Calculated properties

We ran GGA-PBEsol on Cu3AgZn2Si2Te8 (space group C2) and found that its onset of strong absorption (10 per μm) is 1.211 eV, its reflectance at 589 nm is 33.56 %, its refractive index at 589 nm is 3.534, its extinction coefficient at 589 nm is 0.848, its refractive index at 193 nm is 1.421 and its extinction coefficient at 193 nm is 2.245.

We ran HSE03 on Sr2GeS3 (space group C2/c) and found that its onset of strong absorption (10 per μm) is 3.229 eV, its reflectance at 589 nm is 20.74 %, its refractive index at 589 nm is 2.673, its extinction coefficient at 589 nm is 0.000, its refractive index at 193 nm is 1.400 and its extinction coefficient at 193 nm is 1.340.

When cubic tin telluride (+0.5% [111] uniaxial strain) is calculated with r²SCAN, the onset of strong absorption (10 per μm) is 0.739 eV, the reflectance at 589 nm is 72.31 %, the refractive index at 589 nm is 2.949, the extinction coefficient at 589 nm is 5.197, the refractive index at 193 nm is 1.580 and the extinction coefficient at 193 nm is 1.667. When unstrained SnTe (Fm-3m) is measured, the refractive index is 6.5.

When SrPbZn2O2S2 (space group P3m1) is calculated with DD-r2SCANH, the onset of strong absorption (10 per μm) is 4.423 eV, the reflectance at 589 nm is 15.94 %, the refractive index at 589 nm is 2.329, the extinction coefficient at 589 nm is 0.000, the refractive index at 193 nm is 2.662 and the extinction coefficient at 193 nm is 1.022.

We ran mBJ on Ge₃Se₃SnTe (space group Amm2) and found that its onset of strong absorption (10 per μm) is 1.032 eV, its reflectance at 589 nm is 64.84 %, its refractive index at 589 nm is 5.141, its extinction coefficient at 589 nm is 4.558, its refractive index at 193 nm is 1.270 and its extinction coefficient at 193 nm is 1.930.

When I₂La₂Pb (space group R-3m) (ε_biax = +1% in the (001) plane) is calculated with rev-vdW-DF2, the onset of strong absorption (10 per μm) is 0.595 eV, the reflectance at 589 nm is 28.16 %, the refractive index at 589 nm is 2.431, the extinction coefficient at 589 nm is 1.329, the refractive index at 193 nm is 1.031 and the extinction coefficient at 193 nm is 1.774.

When chalcopyrite ZnSnP2 (space group I-42d) (+2% biaxial strain in the (001) plane) is calculated with MGGAC, the onset of strong absorption (10 per μm) is 2.732 eV, the reflectance at 589 nm is 29.42 %, the refractive index at 589 nm is 3.367, the extinction coefficient at 589 nm is 0.102, the refractive index at 193 nm is 1.665 and the extinction coefficient at 193 nm is 2.550.

We ran mTASK on SeSnTeTl₂ (space group P2₁/m) (at the lattice parameters of K₂SnSeTe) (remark: doubtful) and found that its onset of strong absorption (10 per μm) is 1.881 eV and its reflectance at 589 nm is 29.12 %.

When AlO₆Pb₂Ta (space group P4/mmm) (at the lattice parameters of Pb₂FeTaO₆) is calculated with GW (G0W0 from HSE06), the onset of strong absorption (10 per μm) is 4.843 eV, the reflectance at 589 nm is 16.25 %, the refractive index at 589 nm is 2.351, the extinction coefficient at 589 nm is 0.000, the refractive index at 193 nm is 3.225 and the extinction coefficient at 193 nm is 1.875.

We ran r2SCAN+D3(BJ) on Al₂MgO₆Sn (space group P-3m1) (under an applied pressure of 6 GPa) and found that its onset of strong absorption (10 per μm) is 5.592 eV, its reflectance at 589 nm is 9.093 %, its refractive index at 589 nm is 1.854, its extinction coefficient at 589 nm is 0.109, its refractive index at 193 nm is 2.002 and its extinction coefficient at 193 nm is 0.308.

When Na2HgSiSSe3 (space group Cm) (on the lattice of Ag2HgSiSSe3) is calculated with r2SCANh, the onset of strong absorption (10 per μm) is 2.885 eV, the reflectance at 589 nm is 19.37 %, the refractive index at 589 nm is 2.572, the extinction coefficient at 589 nm is 0.000, the refractive index at 193 nm is 2.330 and the extinction coefficient at 193 nm is 1.103.

We ran r2SCAN+D3(BJ) on silane (space group C2/c) (under an applied pressure of 4 GPa) and found that its onset of strong absorption (10 per μm) is 6.653 eV, its reflectance at 589 nm is 8.997 %, its refractive index at 589 nm is 1.857, its extinction coefficient at 589 nm is 0.000, its refractive index at 193 nm is 2.619 and its extinction coefficient at 193 nm is 0.089.

When InSSbSe₂ (space group P3m1) (+1% [11-20] uniaxial strain) is calculated with HSE06+D3(BJ), the onset of strong absorption (10 per μm) is 1.928 eV, the reflectance at 589 nm is 45.62 %, the refractive index at 589 nm is 4.971, the extinction coefficient at 589 nm is 0.954, the refractive index at 193 nm is 1.052 and the extinction coefficient at 193 nm is 1.918.

When Cs3H2F (space group Immm) is calculated with evGW0@r2SCAN, the onset of strong absorption (10 per μm) is 5.759 eV, the reflectance at 589 nm is 4.914 %, the refractive index at 589 nm is 1.570, the extinction coefficient at 589 nm is 0.000, the refractive index at 193 nm is 1.889 and the extinction coefficient at 193 nm is 0.292.

We ran r²SCAN on epsilon-bismuth oxide (-1% [100] uniaxial strain) and found that its onset of strong absorption (10 per μm) is 3.555 eV, its reflectance at 589 nm is 17.77 %, its refractive index at 589 nm is 2.458, its extinction coefficient at 589 nm is 0.000, its refractive index at 193 nm is 2.160 and its extinction coefficient at 193 nm is 1.507. In the lab, unstrained Bi2O3 (α (bismite), P21/c) shows a refractive index of 2.42 (at 589 nm).

We ran r²SCAN on Fr₂H₄Ni (space group I4/mmm) (under an applied pressure of 4.5 GPa) and found that its onset of strong absorption (10 per μm) is 2.988 eV, its reflectance at 589 nm is 13.42 %, its refractive index at 589 nm is 2.121, its extinction coefficient at 589 nm is 0.240, its refractive index at 193 nm is 2.010 and its extinction coefficient at 193 nm is 0.413.

We ran SCAN+rVV10 on LaLu₂O₇Ta (space group Cmcm) (ε_biax = +1.5% in the (001) plane) and found that its onset of strong absorption (10 per μm) is 4.641 eV, its reflectance at 589 nm is 13.84 %, its refractive index at 589 nm is 2.185, its extinction coefficient at 589 nm is 0.000, its refractive index at 193 nm is 2.405 and its extinction coefficient at 193 nm is 0.933.

We ran HSE on ZnTe (space group P42/mnm) (+4.5% shear strain between [110] and [001]) and found that its onset of strong absorption (10 per μm) is 3.356 eV, its reflectance at 589 nm is 22.76 %, its refractive index at 589 nm is 2.825, its extinction coefficient at 589 nm is 0.004, its refractive index at 193 nm is 2.142 and its extinction coefficient at 193 nm is 2.265. Measurements on unstrained ZnTe (F-43m) find a refractive index of 2.98 (at 632 nm).

When Ti4O4TeS3 (space group I4mm) (on the lattice of Zr4O4TeS3) is calculated with r2SCAN+D3(BJ), the onset of strong absorption (10 per μm) is 1.125 eV, the reflectance at 589 nm is 40.38 %, the refractive index at 589 nm is 3.800, the extinction coefficient at 589 nm is 1.567, the refractive index at 193 nm is 1.331 and the extinction coefficient at 193 nm is 1.071.

When magnesium oxide (space group P3m1) is calculated with r²SCAN, the onset of strong absorption (10 per μm) is 5.026 eV, the reflectance at 589 nm is 6.441 %, the refractive index at 589 nm is 1.680, the extinction coefficient at 589 nm is 0.000, the refractive index at 193 nm is 1.869 and the extinction coefficient at 193 nm is 0.307. In the lab, MgO (periclase, Fm-3m) shows a refractive index of 1.73 (single crystal, visible).

We ran r²SCAN on Ge₅STe₄ (space group R-3m) and found that its onset of strong absorption (10 per μm) is 0.682 eV, its reflectance at 589 nm is 76.64 %, its refractive index at 589 nm is 3.540, its extinction coefficient at 589 nm is 6.325, its refractive index at 193 nm is 1.574 and its extinction coefficient at 193 nm is 1.228.

We ran HSE on VCoNiSi3 (space group R3m) (+1.5% uniaxial strain along [1-100]) and found that its onset of strong absorption (10 per μm) is 1.525 eV, its reflectance at 589 nm is 53.15 %, its refractive index at 589 nm is 4.858, its extinction coefficient at 589 nm is 2.676, its refractive index at 193 nm is 1.958 and its extinction coefficient at 193 nm is 2.659.

When PtN2O2 (space group R-3m) (+2.4% uniaxial strain along [1-100], other dimensions held) is calculated with rev-vdW-DF2, the onset of strong absorption (10 per μm) is 2.061 eV, the reflectance at 589 nm is 30.60 %, the refractive index at 589 nm is 3.355, the extinction coefficient at 589 nm is 0.611, the refractive index at 193 nm is 1.496 and the extinction coefficient at 193 nm is 0.778.

We ran r²SCAN on ilmenite-type zinc metastannate (under +2.25% shear between [11-20] and [0001]) and found that its onset of strong absorption (10 per μm) is 3.790 eV, its reflectance at 589 nm is 12.74 %, its refractive index at 589 nm is 2.110, its extinction coefficient at 589 nm is 0.001, its refractive index at 193 nm is 2.145 and its extinction coefficient at 193 nm is 0.687.

We ran r²SCAN on Lu2TaNbO8 (space group P2) and found that its onset of strong absorption (10 per μm) is 4.627 eV, its reflectance at 589 nm is 14.96 %, its refractive index at 589 nm is 2.262, its extinction coefficient at 589 nm is 0.000, its refractive index at 193 nm is 2.369 and its extinction coefficient at 193 nm is 0.957.

When AlCl₆Fr₂K (space group Fm-3m) is calculated with TPSSh, the onset of strong absorption (10 per μm) is 7.089 eV, the reflectance at 589 nm is 6.764 %, the refractive index at 589 nm is 1.703, the extinction coefficient at 589 nm is 0.000, the refractive index at 193 nm is 2.029 and the extinction coefficient at 193 nm is 0.074.

We ran GGA-PBEsol on MgGeP2 (space group I-42d) (+1% biaxial strain in the (001) plane) and found that its onset of strong absorption (10 per μm) is 2.113 eV, its reflectance at 589 nm is 40.54 %, its refractive index at 589 nm is 4.461, its extinction coefficient at 589 nm is 0.434, its refractive index at 193 nm is 1.457 and its extinction coefficient at 193 nm is 2.564.

We ran MN15-L on nitrogen (space group P6₃/mmc) and found that its onset of strong absorption (10 per μm) is 8.872 eV, its reflectance at 589 nm is 2.544 %, its refractive index at 589 nm is 1.380, its extinction coefficient at 589 nm is 0.000, its refractive index at 193 nm is 1.500 and its extinction coefficient at 193 nm is 0.000. When N2 (solid) is measured, the refractive index is 1.22 (at 488 nm, 60 K).

When HfNb₂O₁₀W (space group P4) (under an applied pressure of 10 GPa) is calculated with PBE0, the onset of strong absorption (10 per μm) is 5.753 eV, the reflectance at 589 nm is 13.47 %, the refractive index at 589 nm is 2.159, the extinction coefficient at 589 nm is 0.000, the refractive index at 193 nm is 2.987 and the extinction coefficient at 193 nm is 0.804.

We ran HSE on AgAlGeS₄ (space group I-4) (-2% [001] uniaxial strain) and found that its onset of strong absorption (10 per μm) is 3.609 eV, its reflectance at 589 nm is 18.89 %, its refractive index at 589 nm is 2.538, its extinction coefficient at 589 nm is 0.000, its refractive index at 193 nm is 2.848 and its extinction coefficient at 193 nm is 1.847.

We ran r2SCAN+D3(BJ) on Hf₄O₄S₃Te (space group I4mm) and found that its onset of strong absorption (10 per μm) is 2.841 eV, its reflectance at 589 nm is 25.22 %, its refractive index at 589 nm is 3.016, its extinction coefficient at 589 nm is 0.062, its refractive index at 193 nm is 2.448 and its extinction coefficient at 193 nm is 1.786.

We ran GGA-PBEsol on LuO₆SbSr₂ (space group C2/m) and found that its onset of strong absorption (10 per μm) is 4.455 eV, its reflectance at 589 nm is 12.91 %, its refractive index at 589 nm is 2.122, its extinction coefficient at 589 nm is 0.000, its refractive index at 193 nm is 2.801 and its extinction coefficient at 193 nm is 0.847.